DFT results

GGA-PBEsol gives YPd2B2C (space group I4/mmm, tetragonal) a density of states within about 0.2 eV of the Fermi energy of 0.459 states/eV per atom, an orientationally averaged unscreened plasma frequency of 5.057 eV, a Drude ħω_p (ab-plane component) of 4.952 eV, a c-axis Drude plasma frequency of 5.261 eV, a directionally averaged resistivity–mean free path product of 10.37 10⁻¹⁶ Ω m² and an in-plane ρ_0 × λ (⊥ c) of 10.71 10⁻¹⁶ Ω m².
r2SCAN meta-GGA gives Sr2Au2ZnSi5 (space group Amm2, orthorhombic) (-0.5% uniaxial strain along [100]) a calculated band-gap energy of 0.00 eV.
GGA-PBEsol gives Li2InGaO4 (space group I-4) (at 3 GPa) a lowest zone-center optical phonon frequency (negative if imaginary) of 148.6 cm-1.
mBEEF gives ordered Sn0.5SiGe1.5N4 (space group Pm, monoclinic) a conduction-band effective mass of 0.32 m0.
GGA-PBEsol predicts that InMnVF6 (space group P312, trigonal) has a lowest zone-center optical phonon frequency (negative if imaginary) of 52.12 cm-1.
r2SCAN meta-GGA gives Ga2B3P5 (space group Imm2, orthorhombic) a reciprocal of the direction-averaged inverse hole effective mass of 0.350 m0, a G_H of 104.7 GPa, an E_VRH of 245.6 GPa, a ν_H of 0.173 and an empirically predicted hardness H_V of 15.81 GPa.
Stillinger-Weber (force field) gives ordered Cd0.4Zn0.6Se0.6Te0.4 (space group R3m, rhombohedral) (-0.5% biaxial strain in the (11-20) plane) a mean atomic volume of 26.6 Å³ per atom.
GGA-PBEsol predicts that Lu2CrO6 (space group I-42m, tetragonal) has an elastic Debye temperature θ_D of 340.9 K.